Crystal	Case	Method	Remark	Energy penalty for substitutional occupancy by N relative to its most stable state there [eV]	Energy of interstitial N above the most favourable N configuration there [eV]
N diffusion along the coincident-site Rh(111)/Si₃N₄(0001) heterointerface (β-Si₃N₄)	near-coincidence 25:3 cell, rotated through 30°, Si₃N₄ layer under 2% and 2% in-plane strain	DFT (PBEsol)	the same calculation in r2SCAN missed its lab check; an idealized interface	0.54	0.00
N diffusion along the Σ3 (112)[1-10] symmetric tilt grain boundary in fcc Rh	-	DFT (PBEsol)	the same calculation in r2SCAN missed its lab check	1.19	0.00
N diffusion along the Σ5 (210)[001] symmetric tilt grain boundary in fcc Ag	-	RPBE	the same calculation in r2SCAN missed its lab check	0.20	0.00